DFT (r2SCAN) predicts that rhombohedral intermetallic V4Mn3Al (#160) (nonmagnetic calculation) has a volume of 12.1 Å³ per atom.